Crystal; Space group; Theory; Result; experiment
Li2CdGeS4; Pmn21; DFT-HSE06; computed minimum direct band gap 3.46 eV; band gap 3.15 eV
RaPb2Cl6; Immm; r2SCAN, of the electrons alone; "Δn 0.007; optical refractive index 1.930"; -
NaLiI2; Pmn21; r2SCAN, for one domain at 0 K; magnitude of d33 along [001] 65.3 pC/N; -
FeGa4As4Se; Cm; r2SCAN+rVV10; "E_hull (compound itself excluded from the hull) 55 meV atom⁻¹; energy of cohesion 3.57 eV/atom"; -